Computed values

Crystal  Space group  Theory  Remark  Energy of mixing ΔE_mix (reference states: Pb4S3Se and Sn4S3Se, both in space group Pmmm) [meV atom⁻¹]
SnPb3S3Se  Pmmm  DFT (r2SCAN)  doubtful: the cell and its end members may not have kept one structure  5.100
ordered SnPbS1.5Se0.5  Pmmm, no. 47  DFT (PBEsol)  doubtful: the cell and its end members may not have kept one structure  11.00